| Formula | Symmetry | Method | E_f [eV atom⁻¹] |
|---|---|---|---|
| caesium tetrabromozincate (Cs₂ZnBr₄) | Pnma | r²SCAN+rVV10 | -1.68 |